Simulation summary

We ran PBEsol on HSE06 geometries on a complex of a Ga vacancy defect and P-site S in cubic GaP (charge -1, spin 1/2, about Cs symmetry, nucleus: Ga with 4 P at 2.34 to 2.38 Å, 2.34 Å from the atom with the most spin, mean of 2 alike) (remark: the isotropic part lacks core polarization) and found that its isotropic ⁶⁹Ga hyperfine coupling a is -19.1 MHz and its axial ⁶⁹Ga hyperfine coupling b (A∥ = a + 2b) is 1.32 MHz.

We ran PBEsol ΔSCF on r2SCAN+rVV10 geometries on an O atom (bonded to C, and to Cu of the surface) of intact adsorbed acetic acid on bare Cu2O (111) substrate (coverage 0.81 × 10¹⁴ cm⁻²) (remark: not checked against measurements; another termination may be more stable; the surface is metastable, as it has a lower form; includes a rearrangement of the slab) and found that its core-level O 1s binding-energy shift (relative to O bonded to C in gaseous AcOH) is -0.21 eV.

We ran HISS on H_i in a-In-Sn-O (In:Sn = 9:1) (Fermi energy at EC, chemical potential set by ½H2) (remark: a learned potential made the glass; not checked against measurements) and found that its standard deviation over sites of the formation energy (charge +1) is 0.19 eV and its standard deviation over sites of the formation energy (charge -1, counting only the hydride at -1) is 0.38 eV.

We ran optB86b-vdW on parallel-stacked bilayer HfS2 sliding from AbC AbC to AbC BcA (sites labeled bottom to top, uppercase for anions and lowercase for cations) (remark: not checked against measurements) and found that its peak interlayer shear stress (out of AbC AbC stacking) is 472 MPa.

We ran DFT (r2SCAN) on an O atom (bonded to 2 In and 2 Ga; 2.58 Å from the defect) at an O vacancy holding one H (charge +1; as H on metal; the missing O was bonded to 1 In, 2 Ga and 1 Zn; nearest metals Ga at 1.8 Å, In at 2.0 Å, Ga at 2.6 Å, Zn at 3.1 Å and Ga at 3.2 Å) in amorphous In-Ga-Zn oxide (In:Ga:Zn = 3:2:1) (remark: such values missed their lab check; a learned potential made the glass) and found that its quadrupole coupling C_Q of ¹⁷O is 2.10 MHz and its field-gradient asymmetry η is 0.70.

We ran hybrid DFT (HSE06) on Si on Te's site in ZnTe in F-43m (charge -2) (remark: its small supercell probably lowers the symmetry) and found that its distance from Si to Zn (the 4 nearest Zn) is 2.34 Å and its stretching force constant between Si and Zn (the 4 nearest Zn) is 7.2 eV/Å².

We ran DFT (r2SCAN) on an O atom (bonded to 2 Ga and 1 Zn; 2.94 Å from the defect) at an O vacancy with one H 2.4 Å away (charge -1; as H on metal; the missing O was bonded to 1 Ga and 2 Zn; the metals nearest to the vacant site are Ga at 1.4 Å, Zn at 1.6 Å, Zn at 1.7 Å, Ga at 3.3 Å and Ga at 3.4 Å) in amorphous Ga-Zn oxide (Ga:Zn = 1:1) (remark: not checked against measurements; a learned potential made the glass; metals trap two of the electrons; without the cell's charged background, about 0.2 eV higher per unit of positive charge; with the core hole its sign may differ) and found that its initial-state O 1s binding-energy shift (relative to its element's mean in the defect-free film) is -0.40 eV and its initial-state O 1s binding-energy shift (relative to the same atom without the defect) is -0.11 eV.

When 2H-MoS2 (P63/mmc) substitutionally doped with technetium to 7.7×10²⁰ cm⁻³ (4.17% of the molybdenum sites) (bulk layered crystal, periodic neutral dopants, undoped r2SCAN+rVV10 lattice, site symmetry mm2, no SOC) is calculated with TASK on r2SCAN+rVV10 geometries (remark: not checked against measurements; another form is close in energy, and other methods may prefer it; other states lie between the host-like edges), the theoretical gap between the doped cell's filled and empty bands (at the sampled k-points) is 0.176 eV.

When a Cl atom (bonded to Al of the surface; one of 2 alike) of reacted SiCl2 (split into Si (on O) and 2 × Cl (on Al)) on bare α-Al2O3(0001) (coverage 0.73 per nm²) is calculated with HSE06 ΔSCF on r2SCAN+rVV10 geometries (remark: its lab check passed, but had no case like this; other products may be lower), the core-level Cl 2p3/2 binding energy (from the vacuum level of the adsorbate-free surface, calibrated to one measured line) is 202.91 eV.

When the Si–N bond-breaking reaction between HF2⁻ and a cluster mimicking silicon nitride (SiF3-N(SiH3)2) under aqueous conditions (6 extra explicit H2O, [etchant] = 1 M, associative pathway) is calculated with r2SCAN-D4/SMD//B3LYP-D4 (remark: this method missed its lab check; rough, as its top isn't a saddle; ωB97M-V's Si-N barriers are far below those from measured etch rates), the Gibbs energy barrier at 25 °C (largest rise from the reactants or any minimum reached first) is 39.2 kJ/mol and the log10 of the Eyring rate per bond in s⁻¹ (25 °C, 1 mol/L of etchant) is 5.9.

When near-interfacial V_O defect with one N atom added, a-ZrO2 on a-Al2O3 (0.1 angstroms inside the Al2O3 (amorphous) from interface 1) is calculated with HISS (remark: one site in one model; the same calculation in HSE06 missed its lab check), the transition level above valence band of amorphous ZrO2 (+2/0) is 2.36 eV and the transition level above valence band of amorphous ZrO2 (0/-1) is 3.02 eV.

When the reaction Al(CH3CH(CH2)CH3)3* → Al(CH3CH(CH2)CH3)2* + CH3CH(CH2)CH3* on Al/Sc-terminated Al3Sc(111) precovered with 10.3 Sc per nm² (supercell area of 2.03 nm²) is calculated with r2SCAN+rVV10//rev-vdW-DF2 (remark: the same calculation in rev-vdW-DF2 missed its lab check on clean surfaces' barriers; the surface itself rearranges; may include the slab's own magnetism; no saddle was found on the path), the energy of the proposed path's top above the adsorbed reactant is 0.43 eV, the energy of the proposed path's top relative to the gas-phase reactant is -3.11 eV and the energy of the proposed path's top less that on the clean surface, both relative to the gas is -1.76 eV.

We ran DFT (r2SCAN) on the Te–vacancy pair moving on the Si sublattice in zinc-blende SiC (path: the lowest for long-range travel, charge 0) (remark: depends on the cell's size; not checked against measurements) and found that its lowest principal value of the saddle's elastic dipole less the ground state's orientation average (positive if it expands the crystal) is 3.0 eV, its middle principal value of the saddle's elastic dipole less the ground state's orientation average (positive if it expands the crystal) is 17.5 eV and its highest principal value of the saddle's elastic dipole less the ground state's orientation average (positive if it expands the crystal) is 29.1 eV.

We ran hybrid DFT (HSE06) on Ir on Ga's site in beta-Ga2O3 in C2/m (on the Ga site with 6 O neighbours at a mean 2.00 Å, net spin 2 μB at charge +2 and 1 μB at charge +1) (remark: such values missed their lab check) and found that its relaxation energy (charge +2, from the geometry of charge +1) is 0.75 eV, its Huang Rhys factor (charge +2, from the geometry of charge +1) is 14, its effective phonon energy (charge +2, along the +2/+1 configuration coordinate) is 45 meV, its relaxation energy (charge +1, from the geometry of charge +2) is 0.78 eV, its Huang Rhys factor (charge +1, from the geometry of charge +2) is 14 and its effective phonon energy (charge +1, along the +2/+1 configuration coordinate) is 46 meV.

When the reaction SiFCH3* → CH3* + SiF* on Si/Ti-terminated C54-TiSi2(131) (axes a < b < c) is calculated with harmonic transition-state theory on r2SCAN+rVV10//rev-vdW-DF2 (remark: the same calculation in rev-vdW-DF2 missed its lab check on barriers; a reactant or product has no intact minimum), the log10 of the backward rate constant in s⁻¹ (300 °C, per site at unit coverages) is 8.2.

When Ru on In's site in zinc-blende InP in F-43m (net spin 1 μB at charge 0 and 2 μB at charge -1) is calculated with DD-r2SCAN + one-dimensional multiphonon theory with HSE06 coupling (remark: other routes probably dominate; such values missed their lab check badly, and real capture can be far faster), the direct multiphonon capture cross-section at 300 K (electron capture at charge 0) is 1.3e-19 cm².

When the gas-phase reaction MoO2Cl2 + PH3 → MoO2(PH2)Cl + HCl is calculated with PBE0-D3(BJ)//ωB97X-D3(BJ) (remark: the same calculation in ωB97M-V missed its lab check on transition metals' reaction enthalpies), the reaction enthalpy at 298 K is 73.3 kJ/mol.

When outward diffusion of H at the Mo/Si-terminated tetragonal MoSi2(110) surface (1.9 H atoms/nm², from its most stable site 2.15 to 4.3 Å deep to that up to 2.15 Å deep) is calculated with BEEF-vdW on rescaled rev-vdW-DF2 geometries (remark: not checked against measurements), the overall barrier (without zero-point energy) is 0.45 eV.

When zb-AlN:In,Gd with In on 12.5% and Gd on 12.5% of cation sites (no applied stress, one SQS realization with cell contents Al36In6Gd6N48) is calculated with r2SCAN+rVV10, the effective coordination number of N is 3.6 and the mean bond length of N is 1.938 Å.

We ran collision-limit rate theory on PW6B95-D3(BJ)//ωB97X-D3(BJ) on the gas-phase reaction Al(CH3O)F2 + CH3OH → Al(CH3O)2F + HF (remark: the same calculation in ωB97M-V missed its lab check on rates; no saddle was found, and the real rate may be far lower; the pair may be trapped as a complex) and found that its log10 of an upper bound on the rate constant in cm³ molecule⁻¹ s⁻¹ (100 °C, high-pressure limit) is -16.6, its log10 of an upper bound on the rate constant in cm³ molecule⁻¹ s⁻¹ (200 °C, high-pressure limit) is -15.2, its log10 of an upper bound on the rate constant in cm³ molecule⁻¹ s⁻¹ (300 °C, high-pressure limit) is -14.3 and its log10 of an upper bound on the rate constant in cm³ molecule⁻¹ s⁻¹ (400 °C, high-pressure limit) is -13.7.

We ran r2SCAN molecular dynamics on the recoil ejection of H from the surface of hydrogen-modified silicon (100) (starting surface: clean, p(2×2) asymmetric dimers, amount added: 8.5 atoms/nm²) (single trajectory, topmost H bonded to 1 surface Si atom and given 3.702 eV of kinetic energy along the outward normal, 1.18 nm² supercell, T = 0 K) and found that its magnetic moment within the H's atomic spheres (at 2.13 fs) is 0.00 μB, its magnetic moment within the H's atomic spheres (at 4.93 fs) is 0.00 μB, its magnetic moment within the H's atomic spheres (at 9.1 fs) is 0.32 μB and its magnetic moment within the H's atomic spheres (at 15.04 fs) is 0.36 μB.

We ran r2SCAN+rVV10 on rescaled r2SCAN geometries on N trapped at a vacancy of Mo in Mo2C in Pbcn (N next to 5 Mo, host C displaced off the lattice sites, including the vacancy's formation, N taken from N2 gas, removed Mo referred to the pure element) (remark: not checked against measurements) and found that its solution energy (without zero-point energy) is 2.14 eV and its solution energy (with zero-point energy from r2SCAN) is 2.16 eV.

When O-site Te in wurtzite ZnO (overall spin moment 0 μB when the defect charge is +4, 1 μB when it is +3, metastable arrangement when it is +3) is calculated with DFT (r2SCAN) (remark: the same atoms are lower as another defect; one charge is never the lowest (negative U); an unsure charge correction; one vibration describes it poorly; one charge would lose its carrier to a band; such barriers missed their lab check, and real ones can be far lower), the classical capture barrier from the configuration-coordinate curves (hole capture at charge +3) is 0.79 eV.

When the reaction Rh(EtCp)(chd)* + O* → Rh(cyclo[C(CHCH3)CHCHCHCH])(chd)* + OH* on Rh(111) precovered with 7.6 O per nm² (1.57 nm² cell, chd: 1,3-cyclohexadiene) is calculated with r2SCAN+rVV10//rev-vdW-DF2 (remark: the same calculation in rev-vdW-DF2 missed its lab check on clean surfaces' barriers; the energy of spin polarization is rev-vdW-DF2's; the layer rearranges into a lower form than its reference; includes a transfer of charge that depends on the cell, and is probably overstated; the layer has a lower arrangement that the search missed; the search may have missed a lower arrangement of the layer; the slab's lower magnetic state isn't used), the activation barrier from the separately adsorbed reactants is 1.00 eV.